We ran PBEsol on r2SCAN+rVV10 geometries on RP-structured Sr$_2$HfO$_4$ ((001) film at +2% biaxial strain, space group P42/ncm, the ideal Ruddlesden-Popper cell's axes a ≤ b) (remark: this method missed its lab check) and found that its a-axis high-frequency permittivity ε$_∞$ is 4.07, its ε$_∞$ along b is 4.07 and its ε$_∞$ (E ∥ c) is 4.05. When a (111)-oriented SrTiO$_3$/SrHfO$_3$ perovskite superlattice (1 and 3 cation planes in turn, stress-free, space group P21/c, pseudocubic axes a ≤ b ≤ c) is calculated with DFT-PBEsol (remark: the same calculation in PBEsol on the r2SCAN+rVV10 structure missed its lab check), the a-axis high-frequency permittivity ε$_∞$ is 4.82, the ε$_∞$ along b is 4.83 and the ε$_∞$ (E ∥ c) is 4.83. We ran DFT (LDA) on rutile TiO2 with 1 Sn for Ti in 8 formula units (stress-free, space group C2/m, the ideal rutile cell's axes a ≤ b) (remark: the same calculation in PBEsol on the r2SCAN+rVV10 structure missed its lab check) and found that its a-axis high-frequency permittivity ε$_∞$ is 6.89, its ε$_∞$ along b is 6.89 and its ε$_∞$ (E ∥ c) is 8.12. When anatase TiO$_2$:Sn (1 Sn_Ti per 16 f.u.) (stress-free, space group P-4m2, the ideal anatase cell's axes a ≤ b) is calculated with DFT (LDA) (remark: the same calculation in PBEsol on the r2SCAN+rVV10 structure missed its lab check), the a-axis high-frequency permittivity ε$_∞$ is 6.62, the ε$_∞$ along b is 6.62 and the ε$_∞$ (E ∥ c) is 6.10. We ran PBEsol on r2SCAN+rVV10 geometries on SrHfO$_3$ in its perovskite form ((001) film at -1% biaxial strain, space group P21/m, pseudocubic axes a ≤ b) (remark: this method missed its lab check) and found that its a-axis high-frequency permittivity ε$_∞$ is 4.44, its ε$_∞$ along b is 4.42 and its ε$_∞$ (E ∥ c) is 4.46. When anatase TiO2 with 1 La for Ti and 1 P for Ti in 8 formula units (lowest arrangement found, stress-free, space group P1, the ideal anatase cell's axes a ≤ b) is calculated with DFT-PBEsol (remark: the same calculation in PBEsol on the r2SCAN+rVV10 structure missed its lab check; the anatase cell is probably only metastable; the anatase cell is partly reconstructed), the a-axis high-frequency permittivity ε$_∞$ is 4.68, the ε$_∞$ along b is 5.19 and the ε$_∞$ (E ∥ c) is 4.71. When perovskite CaHfO3 ((001) film at -1% biaxial strain, space group P21/m, pseudocubic axes a ≤ b) is calculated with DFT (LDA) (remark: the same calculation in PBEsol on the r2SCAN+rVV10 structure missed its lab check), the a-axis high-frequency permittivity ε$_∞$ is 4.50, the ε$_∞$ along b is 4.41 and the ε$_∞$ (E ∥ c) is 4.52. We ran DFT-PBEsol on a rutile-type TiO$_2$–GeO$_2$ superlattice with (001) interfaces (1 and 3 cation planes in turn, stress-free, space group Cmmm, the ideal rutile cell's axes a ≤ b) (remark: the same calculation in PBEsol on the r2SCAN+rVV10 structure missed its lab check) and found that its a-axis high-frequency permittivity ε$_∞$ is 4.98, its ε$_∞$ along b is 4.98 and its ε$_∞$ (E ∥ c) is 5.65. When an anatase cell of 8 TiO$_2$ units with 1 In and 1 P occupying Ti positions (lowest arrangement found, stress-free, space group Cm, the ideal anatase cell's axes a ≤ b) is calculated with DFT (LDA) (remark: the same calculation in PBEsol on the r2SCAN+rVV10 structure missed its lab check), the a-axis high-frequency permittivity ε$_∞$ is 6.23, the ε$_∞$ along b is 5.72 and the ε$_∞$ (E ∥ c) is 5.32. We ran PBEsol on r2SCAN+rVV10 geometries on Ca-substituted perovskite SrTiO$_3$ (4 Ca on Sr sites per 8 formula units) (one quasi-random cell, (001) film at +1% biaxial strain, space group Pm, pseudocubic axes a ≤ b) (remark: this method missed its lab check; for one orientation of the dopants) and found that its a-axis high-frequency permittivity ε$_∞$ is 5.52, its ε$_∞$ along b is 5.90 and its ε$_∞$ (E ∥ c) is 6.05. We ran PBEsol on r2SCAN+rVV10 geometries on Ca-substituted perovskite BaZrO$_3$ (4 Ca on Ba sites per 8 formula units) (one quasi-random cell, stress-free, space group Pm, pseudocubic axes a ≤ b ≤ c) (remark: this method missed its lab check) and found that its a-axis high-frequency permittivity ε$_∞$ is 4.84, its ε$_∞$ along b is 4.80 and its ε$_∞$ (E ∥ c) is 4.85. We ran PBEsol on r2SCAN+rVV10 geometries on Si-substituted perovskite SrTiO$_3$ (1 Si on Ti sites per 4 formula units) (stress-free, space group P4/m, pseudocubic axes a ≤ b ≤ c) (remark: this method missed its lab check) and found that its a-axis high-frequency permittivity ε$_∞$ is 5.78, its ε$_∞$ along b is 5.78 and its ε$_∞$ (E ∥ c) is 5.72. We ran DFT (LDA) on rutile TiO$_2$ with 2 Al_Ti and 1 V_O per 16-f.u. cell (lowest arrangement found, (101) film strained 50% of the way to the lattice of IrO2, space group Cm, the ideal rutile cell's axes) (remark: the same calculation in PBEsol on the r2SCAN+rVV10 structure missed its lab check; the rutile cell can't hold a distortion that may lower it; functionals give different space groups; for one orientation of the dopants) and found that its a-axis high-frequency permittivity ε$_∞$ is 6.34, its ε$_∞$ along b is 6.24 and its ε$_∞$ (E ∥ c) is 7.71. We ran DFT (LDA) on rutile TiO2 with 1 C for Ti in 8 formula units (stress-free, space group Cm, the ideal rutile cell's axes a ≤ b) (remark: the same calculation in PBEsol on the r2SCAN+rVV10 structure missed its lab check) and found that its a-axis high-frequency permittivity ε$_∞$ is 6.03, its ε$_∞$ along b is 6.18 and its ε$_∞$ (E ∥ c) is 7.48. When SrTiO$_3$ in its perovskite form ((110) film at 0% biaxial strain, space group R3c, pseudocubic axes a ≤ b) is calculated with DFT-PBEsol (remark: the same calculation in PBEsol on the r2SCAN+rVV10 structure missed its lab check; its symmetry isn't settled), the a-axis high-frequency permittivity ε$_∞$ is 6.15, the ε$_∞$ along b is 6.15 and the ε$_∞$ (E ∥ c) is 6.19. We ran DFT (LDA) on Al-doped anatase TiO$_2$ with 2 Al substituting for Ti and 1 oxygen vacancy per 8 formula units (lowest arrangement found, (001) film at -2% biaxial strain, space group P1, the ideal anatase cell's axes a ≤ b) (remark: the same calculation in PBEsol on the r2SCAN+rVV10 structure missed its lab check; the anatase cell is partly reconstructed; functionals give different forms of the anatase cell) and found that its a-axis high-frequency permittivity ε$_∞$ is 5.99, its ε$_∞$ along b is 6.07 and its ε$_∞$ (E ∥ c) is 5.94. When TiO$_2$ in the rutile structure ((001) film at -1% biaxial strain, space group P42/mnm, the ideal rutile cell's axes a ≤ b) is calculated with PBEsol on r2SCAN+rVV10 geometries (remark: this method missed its lab check), the a-axis high-frequency permittivity ε$_∞$ is 7.51, the ε$_∞$ along b is 7.51 and the ε$_∞$ (E ∥ c) is 8.78. We ran DFT (LDA) on a (110) superlattice of rutile TiO2 and SiO2 (3 and 1 cation planes in turn, stress-free, space group Pmmm, the ideal rutile cell's axes a ≤ b) (remark: the same calculation in PBEsol on the r2SCAN+rVV10 structure missed its lab check; functionals give different space groups) and found that its a-axis high-frequency permittivity ε$_∞$ is 6.36, its ε$_∞$ along b is 6.36 and its ε$_∞$ (E ∥ c) is 7.71. We ran PBEsol on r2SCAN+rVV10 geometries on GdScO$_3$ in its perovskite form ((001) film at -1% biaxial strain, space group P21/m, pseudocubic axes a ≤ b) (remark: this method missed its lab check) and found that its a-axis high-frequency permittivity ε$_∞$ is 4.94, its ε$_∞$ along b is 4.67 and its ε$_∞$ (E ∥ c) is 4.94. We ran DFT-PBEsol on rutile TiO$_2$ with 2 Ga_Ti and 1 V_O per 16-f.u. cell (lowest arrangement found, stress-free, space group Cm, the ideal rutile cell's axes a ≤ b) (remark: the same calculation in PBEsol on the r2SCAN+rVV10 structure missed its lab check) and found that its a-axis high-frequency permittivity ε$_∞$ is 6.38, its ε$_∞$ along b is 6.38 and its ε$_∞$ (E ∥ c) is 7.69. We ran DFT (LDA) on rutile TiO2 with 1 Sn for Ti in 8 formula units ((110) film clamped to the lattice of SnO2, space group Cm, the ideal rutile cell's axes a ≤ b) (remark: the same calculation in PBEsol on the r2SCAN+rVV10 structure missed its lab check) and found that its a-axis high-frequency permittivity ε$_∞$ is 6.44, its ε$_∞$ along b is 6.44 and its ε$_∞$ (E ∥ c) is 7.10. When anatase TiO2 with 1 Lu for Ti and 1 Ta for Ti in 8 formula units (lowest arrangement found, stress-free, space group P-4, the ideal anatase cell's axes a ≤ b) is calculated with DFT (LDA) (remark: the same calculation in PBEsol on the r2SCAN+rVV10 structure missed its lab check), the a-axis high-frequency permittivity ε$_∞$ is 6.27, the ε$_∞$ along b is 6.27 and the ε$_∞$ (E ∥ c) is 5.61. We ran DFT (LDA) on RP-structured Ca$_3$Hf$_2$O$_7$ (stress-free, space group Cmc21, the ideal Ruddlesden-Popper cell's axes a ≤ b) (remark: the same calculation in PBEsol on the r2SCAN+rVV10 structure missed its lab check) and found that its a-axis high-frequency permittivity ε$_∞$ is 4.26, its ε$_∞$ along b is 4.26 and its ε$_∞$ (E ∥ c) is 4.17. We ran PBEsol on r2SCAN+rVV10 geometries on a (001)-oriented SrTiO$_3$/CaZrO$_3$ perovskite superlattice (1 and 1 cation planes in turn, stress-free, space group Pc, pseudocubic axes a ≤ b) (remark: this method missed its lab check) and found that its a-axis high-frequency permittivity ε$_∞$ is 5.12, its ε$_∞$ along b is 5.12 and its ε$_∞$ (E ∥ c) is 5.19. We ran DFT (LDA) on perovskite SrHfO$_3$ with 1 Hf replaced by Ta and 1 O by N in a supercell of 8 formula units (lowest arrangement found, stress-free, space group P1, pseudocubic axes a ≤ b ≤ c) (remark: the same calculation in PBEsol on the r2SCAN+rVV10 structure missed its lab check) and found that its a-axis high-frequency permittivity ε$_∞$ is 4.59, its ε$_∞$ along b is 4.62 and its ε$_∞$ (E ∥ c) is 4.81. When perovskite SrZrO3 with 6 Ca for Sr in 8 formula units (one quasi-random cell, stress-free, space group P21/m, pseudocubic axes a ≤ b ≤ c) is calculated with DFT (LDA) (remark: the same calculation in PBEsol on the r2SCAN+rVV10 structure missed its lab check), the a-axis high-frequency permittivity ε$_∞$ is 4.63, the ε$_∞$ along b is 4.69 and the ε$_∞$ (E ∥ c) is 4.73. When NdAlO$_3$ in its perovskite form (stress-free, space group Pnma, pseudocubic axes a ≤ b ≤ c) is calculated with DFT-PBEsol (remark: the same calculation in PBEsol on the r2SCAN+rVV10 structure missed its lab check; functionals give different space groups), the a-axis high-frequency permittivity ε$_∞$ is 4.47, the ε$_∞$ along b is 4.64 and the ε$_∞$ (E ∥ c) is 4.64. We ran DFT-PBEsol on a rutile cell of 8 TiO$_2$ formula units with substitution of 2 La for Ti and 2 Cl for O (lowest arrangement found, stress-free, space group P1, the ideal rutile cell's axes a ≤ b) (remark: the same calculation in PBEsol on the r2SCAN+rVV10 structure missed its lab check; the rutile cell is probably only metastable; the rutile cell is partly reconstructed) and found that its a-axis high-frequency permittivity ε$_∞$ is 5.15, its ε$_∞$ along b is 5.14 and its ε$_∞$ (E ∥ c) is 5.58. We ran DFT (LDA) on perovskite CaTiO3 with 2 Y for Ti and 1 O vacancy in 8 formula units (lowest arrangement found, stress-free, space group P1, pseudocubic axes a ≤ b ≤ c) (remark: the same calculation in PBEsol on the r2SCAN+rVV10 structure missed its lab check) and found that its a-axis high-frequency permittivity ε$_∞$ is 5.07, its ε$_∞$ along b is 5.11 and its ε$_∞$ (E ∥ c) is 4.84. When a coherent, periodic multilayer of rock-salt-type MgO and BeO with layers parallel to (001) (5 and 1 cation planes in turn, stress-free, space group P21, pseudocubic axes a ≤ b) is calculated with PBEsol on r2SCAN+rVV10 geometries (remark: this method missed its lab check; functionals give different space groups), the a-axis high-frequency permittivity ε$_∞$ is 3.15, the ε$_∞$ along b is 3.16 and the ε$_∞$ (E ∥ c) is 3.21. When rutile TiO$_2$ with 1 Ti replaced by Si in a supercell of 8 formula units (stress-free, space group C2/m, the ideal rutile cell's axes a ≤ b) is calculated with DFT (LDA) (remark: the same calculation in PBEsol on the r2SCAN+rVV10 structure missed its lab check), the a-axis high-frequency permittivity ε$_∞$ is 6.79, the ε$_∞$ along b is 6.79 and the ε$_∞$ (E ∥ c) is 8.08. When rutile TiO$_2$ with 2 Sc_Ti and 1 V_O per 8-f.u. cell (lowest arrangement found, (110) film clamped to the lattice of IrO2, space group Imm2, the ideal rutile cell's axes a ≤ b) is calculated with DFT-PBEsol (remark: the same calculation in PBEsol on the r2SCAN+rVV10 structure missed its lab check; for one orientation of the dopants), the a-axis high-frequency permittivity ε$_∞$ is 5.70, the ε$_∞$ along b is 5.70 and the ε$_∞$ (E ∥ c) is 6.29.